Simulation summary

formula & space group & case & method & nearest-neighbour distance dNN of Mo (neighbour: N), charge +3 [angstrom] & nearest-neighbour distance dNN of Mo (neighbour: N), charge +2 [angstrom] & nearest-neighbour distance dNN of Mo (neighbour: N), charge 0 [angstrom] & nearest-neighbour distance dNN of Mo (neighbour: C), charge -1 [angstrom] & nearest-neighbour distance dNN of Mo (neighbour: C), charge -2 [angstrom] & nearest-neighbour distance dNN of Mo (neighbour: C), charge -4 [angstrom] \\
\hline
Si2CN4 & Aea2 & interstitial Mo & DD-RSH-CAM & 2.13 & 2.20 & 2.00 & 2.10 & 2.03 & 2.04 \\